Computed values

A (110) thin film of CdPd (thickness ≈ 11 Å, Zn substituted for the outermost Cd) was studied in r2SCAN (remark: doubtful), where its electronic DOS in a window of about ±0.2 eV centered on the Fermi energy equals 0.389 states/eV per atom.

In2Ba3As3P (Cm, No. 8) was studied in LDA (remark: doubtful: it includes the strain energy of another functional's geometry), where its enthalpy of formation equals -0.87 eV/atom.

Within PBEsol+DMFT, a neutral F interstitial in CuInAl4O8 (F-43m) (28-atom cell) is found to have a largest screened d-shell local moment in the paramagnetic phase of 0.949 μB and a maximum short-time (τ = 0) d-shell moment of 0.983 μB.

Within BEEF-vdW, HfNiPdSn (F-43m) is found to have an electronic DOS in a window of about ±0.4 eV centered on the Fermi energy of 0.493 states/eV per atom and a formation energy referenced to the Fm-3m phases of HfPd2Sn and HfNi2Sn of 35.55 meV per atom.

P replacing N (PN) in InHf6N (R-3, No. 148) (sublattice concentration 1/4) was studied in HSE06, where its electronic DOS in a window of about ±0.4 eV centered on the Fermi energy equals 0.582 states/eV per atom.

Zn replacing In (ZnIn) in BiInK2Br6 (R3, No. 146) (sublattice concentration 1/4) was studied in r2SCAN (remark: doubtful), where its substitution energy E_sub equals 1.13 eV.

A neutral vacant Hf site (VHf) in Hf3La2O9 (I23, No. 197) (simulation box of 28 atoms) was studied in PBEsol, where its calculated largest spacing between adjacent energy levels near the Fermi level equals 2.622 eV and its calculated HOMO-LUMO gap equals 0.000 eV.

Within LDA, the (10-10) facet of CuPd3 (P63/mmc, No. 194) (9.3 Å thick film) (remark: doubtful) is found to have an electronic DOS in a window of about ±0.2 eV centered on the Fermi energy of 1.191 states/eV per atom.

Within r2SCAN, Ge replacing Ga (GeGa) in Ga2FeRu3 (P4/mmm, No. 123) (sublattice concentration 1/8) is found to have an a-axis length of 2.985 Å, a unit cell dimension c of 8.945 Å, an average bond length at the dopant site (8 nearest neighbors) of 2.563 Å and an atomic volume change ΔΩ/Ω0 of 0.051 %.

PbGaAlBr6 (R3, No. 146) was studied in HSE06+D3(BJ) (remark: doubtful: it includes the strain energy of another functional's geometry), where its formation energy referenced to the R3 phases of Ga2PbBr6 and Al2PbBr6 equals -14.68 meV per atom.

RhPS (P213, No. 198) was studied in PBEsol, where its strong-absorption edge at α = 10 × 10⁴ cm⁻¹ equals 1.874 eV, its reflectance R at λ = 589 nm equals 52.30 %, its RI at 589 nm equals 5.687, its RI at 193 nm equals 1.541 and its optical constant k at λ = 193 nm equals 2.126.

Within r2SCAN, LaPtPdIn (R3m) is found to have an a-axis length of 4.646 Å and a unit cell dimension c of 14.35 Å.